DFT results

* solution-phase reaction H$_{2}$O$_{2}$ + Si(OH)(GeH$_{3}$)$_{2}$(SiH$_{3}$) → H$_{2}$O + Si(OH)(GeH$_{3}$)$_{2}$(OSiH$_{3}$) (solvent: water), 1 M in pure H2O, no dissociation, no explicit solvent waters: DLPNO-CCSD(T)/CBS//B3LYP-D4 plus ωB97M-V/SMD solvation (remark: checked against only a few measurements) Gibbs energy of reaction at 25 °C -526.8 kJ/mol